Simulation summary

Calculations on the gas-phase reaction TiBr(NMe2)3 → Ti(NMe2)3 + Br with a collision-limit estimate on ωB97M-V//PBE0-D3(BJ) (remark: not checked against measurements; unsure, as CCSD(T) disagrees) yield an upper-limit estimate of log10(k∞ / s⁻¹) at T = 200 °C of -26.2, an upper-limit estimate of log10(k∞ / s⁻¹) at T = 300 °C of -18.7 and an upper-limit estimate of log10(k∞ / s⁻¹) at T = 400 °C of -13.4. With r2SCAN + Boltzmann transport with a constant relaxation time, we obtain for Heusler Ag2InY (at the r2SCAN equilibrium geometry) (remark: this method missed its lab check on Hall coefficients for a constant mean free path; the mean Hall coefficient's sign depends on the scattering that is assumed) an ordinary low-field Hall coefficient RH at 295 K (negative for electrons) of -0.607 ×10⁻¹⁰ m³/C. Calculations on the gas-phase reaction ZnMe(NHEt) → ZnMe + NHEt with a collision-limit estimate on ωB97M(2)//PBE0-D3(BJ) (remark: not checked against measurements) yield an upper-limit estimate of log10(k∞ / s⁻¹) at T = 200 °C of -18.5, an upper-limit estimate of log10(k∞ / s⁻¹) at T = 300 °C of -12.1 and an upper-limit estimate of log10(k∞ / s⁻¹) at T = 400 °C of -7.6. With HSE06 hybrid DFT, we obtain for the Ir_i defect in monoclinic hafnium oxide (total spin moment of 0 μB in the +1 charge state and 1 μB in the 0 charge state) (remark: one charge is never the lowest (negative U)) a trap level Et − Ev (+/0) of 5.04 eV and a trap depth Ec − Et (+/0) of 0.68 eV. Calculations on Ag in place of Li at the 180° domain wall on (11-20) in R3c LiNbO3 (the Y wall, charge 0, defect at (0.25, 0.25, 0.25) of the non-polar parent's rhombohedral cell, one defect per 82 Å² of wall) with r2SCAN+rVV10 (remark: not checked against measurements) yield a trapping energy of the defect at the domain wall, positive if attractive of 0.116 eV and an unsigned energy difference of the defect between the two domains of 0.000 eV. With r2SCAN on HSE06 geometries, we obtain for the Zr_Si–V_O pair in quartz (silica) [P3_221] (charge +1, spin 1/2, about C1 symmetry, nucleus: Si with 3 O at 1.58 to 1.59 Å, with the most spin) (remark: this charge is never the stable one) a local spin population from Voronoi analysis of 0.445 electrons. Calculations on a vacancy of O next to a vacancy of Zn in InGaZnO4 [P2/m] (Ga and Zn ordered in rows, charge +1, spin 1/2, on the O site with 2 Ga and 2 Zn at a mean 1.99 Å, about C1 symmetry, nucleus: O with 3 In at 2.21 to 2.22 Å, with the most spin) with HSE06 hybrid DFT yield a ¹⁷O hyperfine coupling (Axx + Ayy + Azz)/3 of -49.1 MHz, an anisotropic ¹⁷O hyperfine coupling constant b (A∥ = a + 2b) of -121 MHz, an electric quadrupole interaction constant eQV_zz/h of O-17 of -13.6 MHz, an EFG asymmetry parameter η of 0.02, a local spin population from Voronoi analysis of 0.824 electrons and an integrated s spin density inside the atomic PAW sphere of 0.012 electrons. Calculations on the ligand transfer F* + AlCl(CH3)2 → CH3* + AlFCl(CH3), which hands CH3 to a top Sc atom (originally bonded to 5 F) on 5-fold site on the ScF3(100) surface (in-plane supercell area: 1.62 nm2) with transition-state theory on RPBE//r2SCAN+rVV10 (remark: r2SCAN+rVV10 missed its lab check on barriers; a higher saddle may lie on the way; a lower path may exist; the barrier may be largely the molecule's release from another site; the products lie above the transition state) yield a log10 of the unimolecular rate constant in s⁻¹ at 150 °C, adsorbed state to transition state of -0.2, a log10 of the unimolecular rate constant in s⁻¹ at 250 °C, adsorbed state to transition state of 2.0 and a log10 of the unimolecular rate constant in s⁻¹ at 350 °C, adsorbed state to transition state of 3.5. Calculations on the Ti_Si–V_Si pair in 4H-silicon carbide (4H polytype, charge -2, spin 1, on the hexagonal site of Si and the quasi-cubic site of Si, about Cs symmetry, nucleus: Ti with 4 C at 1.85 to 2.10 Å, part of the defect, 4.4 Å from the atom with the most spin) with HSE06 hybrid DFT (remark: transition-metal guests' couplings missed their lab check) yield a ⁴⁷Ti isotropic hyperfine coupling constant of 0.15 MHz and a ⁴⁷Ti anisotropic hyperfine coupling b (A∥ = a + 2b) of 0.09 MHz. With B2GP-PLYP-D3(BJ)//ωB97X-D3(BJ), we obtain for gaseous MoHF5 (name: pentafluorohydridomolybdenum) (remark: not checked against measurements) a vertical ionization potential of 12.67 eV, an adiabatic ionization energy (AIE) including structural rearrangement of the cation of 7.96 eV, a vertical electron affinity of 2.90 eV, an adiabatic EA of 3.69 eV and a first VDE of the corresponding monoanion of 4.21 eV. Calculations on CH3NH* dissociation to CH3* + NH* on Si-terminated TiSi2 (C54) (111) with optB88-vdW//rev-vdW-DF2 (remark: the same calculation in rev-vdW-DF2 missed its lab check) yield an energy barrier for the surface reaction from the adsorbed initial state of 1.81 eV. With r2SCAN + a Boltzmann size-effect model, we obtain for AlB2-type magnesium diboride [P6/mmm] ((10-11) single crystal, transport along [-12-10], fully diffuse surface scattering (p = 0)) (remark: not checked against measurements; its bulk resistivity comes from a calculation that missed its lab check) a thin-film resistivity at 295 K and 5 nm thickness of 15.3 μΩ cm, a thin-film resistivity at 295 K and 10 nm thickness of 11.3 μΩ cm and a thin-film resistivity at 295 K and 20 nm thickness of 8.89 μΩ cm. Calculations on the reaction Mo(NMe2)3* + H2 → MoH(NMe2)2* + HNMe2 on amorphous Al2O3 slab with a surface OH density of 7.2 nm⁻² after a single ligand exchange between Mo(NMe2)4 and O-H* giving O-Mo(NMe2)3* and Me2NH (1.11 nm² periodic slab model) with optB88-vdW//r2SCAN+rVV10 (remark: not checked against measurements; a structure isn't fully relaxed; one patch of a glass that a learned potential made; the path was followed in a higher electronic state; the precursor's own reaction is doubtful; the slab has a lower form) yield a reaction energy to the adsorbed products, relative to the separated reactants of -0.31 eV. With HSE06 (relaxed in HSE06), we obtain for interstitial H in amorphous In-Zn oxide (In:Zn = 1:5) (remark: a learned potential made the glass; not checked against measurements; the RPA puts such levels lower in energy) a standard deviation over sites of the (+1/-1) transition level (only hydride configurations counted for charge -1) of 0.24 eV. With HSE06+rVV10 on r2SCAN+rVV10 geometries, we obtain for one Fe atom on unsupported monolayer h-BN with one missing N atom (remark: the same calculation in r2SCAN+rVV10 missed its lab check) an E_ads at the most favorable site, referenced to the isolated atom, positive for binding of 2.85 eV, a transition-state energy for penetration relative to the free atom of 0.50 eV, a relative energy of the deepest site (zero: adatom on pristine sheet) of -2.86 eV and an energy at the through-sheet saddle point with respect to an adatom on the defect-free sheet of 0.49 eV. With transition-state theory on r2SCAN+rVV10, we obtain for the reaction Si-O + HF → Si-F + H-O of one molecule with one Si-O bond in amorphous SiO2 containing one OH for every six silicon atoms (simulated as Si36O75H6) (at one Si–O–Si linkage of 138°, 1.62 Å breaking bond selected for a low-energy final state, target Si bonded to 4 O, leaving O to 2 Si) (remark: not checked against measurements; the glass is a bond-switching model; no tunnelling or back reaction) a log10 of the pre-exponential factor in s⁻¹ at 900 °C, including the zero-point contribution of 12.2. With r2SCAN meta-GGA, we obtain for Ti solute atom in the Σ9 (221)/[1-10] symmetric tilt GB of face-centred cubic Cu (areal solute density 1/0.77 nm⁻²) (remark: only its sign was checked against measurements) a Rice-Wang strengthening energy per solute atom (positive = strengthening, negative = embrittling), solute left at its as-cleaved site of 0.51 eV and a ΔW_sep per unit area, no solute redistribution after cleavage of 0.11 J/m2. Calculations on the reaction Ru(dmbd)(CO)3 → Ru(dmbd)(CO)2* + CO* (Ru(dmbd)(CO)3 = tricarbonyl(2,3-dimethylbutadiene)ruthenium) on Ru(0001), with a quarter layer of O in hcp hollows (2×2) (1.01 nm² cell, gas at 10 Pa) with transition-state theory on optB88-vdW//r2SCAN+rVV10 (remark: r2SCAN+rVV10 missed its lab check on sticking probabilities; the product can fall back, so it assumes a further step that takes 1 s) yield a base-10 logarithm of the per-site net rate in s⁻¹ at 150 °C, assuming no competing reactions of 3.4, a base-10 logarithm of the per-site net rate in s⁻¹ at 250 °C, assuming no competing reactions of 2.9, a base-10 logarithm of the per-site net rate in s⁻¹ at 350 °C, assuming no competing reactions of 2.6 and a base-10 logarithm of the per-site net rate in s⁻¹ at 450 °C, assuming no competing reactions of 2.3. Calculations on Sr_Hf–V_O complex at the 180° (010) domain wall in orthorhombic Pca2_1 HfO2 (X2^- mode changes sign across the DW, polar layers unshifted (locally Pbca), q = 0, pair at (0, 0, 0) and (0.25, -0.25, 0.25) in the nonpolar reference cell, O_3c site, 1 pair/53 Å² of DW, DW motion by O shifts across the cation plane) with r2SCAN on r2SCAN+rVV10 geometries (remark: not checked against measurements) yield a barrier to the wall stepping through the defect in the more favorable direction of 0.837 eV, a barrier to the wall stepping through the defect in the less favourable direction of 1.025 eV, an Ea for domain-wall motion past the defect (overall, easy direction) of 0.972 eV, an overall activation energy for the domain wall to cross the defect, harder direction of 1.076 eV and an activation energy for motion of an equal area of pristine domain wall of 0.856 eV. Calculations on Cl substituting for Ni at the metastable form of the coincidence interface of Si-terminated NiSi2(111) with O-terminated α-quartz SiO2(0001) (substituting for Ni 0.3 Å from the interface plane, one solute atom per 0.88 nm², matched at 7:4 surface cells, rotated by 19.1°, SiO2 strained by 2.4% and 2.4%) with r2SCAN meta-GGA (remark: not checked against measurements; an idealized interface, with no sites tried inside the SiO2; the partner has distorted; the clean interface may be only metastable; a lower, rearranged form isn't counted; the solute relaxes over 1 Å off that site) yield an impurity segregation energy with respect to a substitutional lattice site in bulk NiSi2 (negative if bound) of -5.67 eV. Calculations on wurtzite GaN doped with 8.33% La on the cation sites (unstressed, one Ga44La4N48 SQS, +P to −P along the lowest unconstrained path located, 48 f.u. switched) with r2SCAN meta-GGA (remark: not checked against measurements) yield a switching barrier Eb of 82.0 meV per formula unit. With ωB97M-V/SMD//B3LYP-D4, we obtain for acid hydrolysis of the Si–N bond in the silicon nitride cluster model Si(NH2)2F-NHSiH3 by H3O⁺ in aqueous solution (explicit solvation by 6 further H2O, 1 mol dm⁻³ etchant, associative mechanism as an alternative to the lowest route found) (remark: this method missed its lab check; ωB97M-V's Si-N barriers are far below those from measured etch rates) a Δ‡G at 25 °C (greatest increase from the reactants or any preceding local minimum) of 33.7 kJ/mol. Calculations on the gas-phase reaction AlEt2Cl + HF → AlEt2F + HCl with transition-state theory on r2SCAN-D4//PBE0-D3(BJ) (remark: not checked against measurements; the saddle lies below the separated products; the reactants first form a complex; the barrier from the reactants' complex may be much higher) yield a log10 of the pseudo-first-order rate constant in s⁻¹ at 100 Pa of co-reactant and 400 °C of 6.4. Calculations on H3PO4-assisted hydrolysis of the Si–N bond in the silicon nitride cluster model Si(NH2)3-NHSi(NH2)3 in aqueous solution (3 additional explicit H₂O, etchant at 1 mol L⁻¹, associative reaction path) with PBE0-D3(BJ)/SMD//B3LYP-D4 (remark: this method missed its lab check; in ωB97M-V/SMD it lies below a neighboring minimum, so is no barrier from that side) yield a G_rel of the 2nd TS (H transfer, 25 °C, reference: reactants at infinite separation) of -42.6 kJ/mol.